Calculated properties

Calculations on the reaction CH3CHCHC* → CH2CHCHC* + H* on Ni(111) with optB88-vdW//rev-vdW-DF2 (remark: not checked against measurements) yield a ΔEr (each adsorbed species calculated separately) of -0.24 eV.